| Crystal | Symmetry | observed | Theory | Result |
|---|---|---|---|---|
| sodium silicide (NaSi) | C2/c, no. 15 | - | r²SCAN+rVV10 | shear modulus G 13 GPa; modulus of elasticity in tension 32 GPa |
| Nb2Pt3Ru3 | Pmmm, no. 47 | - | r²SCAN | volume per atom 14.9 Å³/atom |
| GeLiSc | P4/nmm, no. 129 | - | r²SCAN | total magnetic moment per atom 0.00 Bohr magnetons per atom |
| Ba2YNbO6 | Fm-3m | - | r²SCAN | formation energy -3.40 eV per atom |
| monocalcium aluminate (CaAl2O4) | P2_1/m, no. 11 | - | AFQMC on cohesion (with the RPA's size correction) | E_coh (AFQMC) 6.21 eV per atom; proportion of the cohesion energy arising from correlation effects 30 % |
| In4GeSb2Te | I-42m | - | r²SCAN | shear modulus G 21 GPa; modulus of elasticity in tension 55 GPa |
| Mn6O12Sb | P-1, no. 2 | - | HSE | formation energy -1.67 eV per atom |
| strontium metaniobate (SrNb2O6) | C2/c, no. 15 | SrNb2O6 (monoclinic, P21/c): density 5.11 g/cm³ (298 K) | r²SCAN | crystallographic density Dx 5.28 g cm⁻³; energy relative to competing phases 73 meV atom⁻¹; cohesive energy 6.58 eV per atom |